{"formula": "Ga3P3H2", "sg": "R3m", "case": "sheet, 2 layers", "xc": "PBE+D3(BJ)", "height between the outermost atoms [Å]": 20.82, "mean spacing of the layers [Å]": 10.70}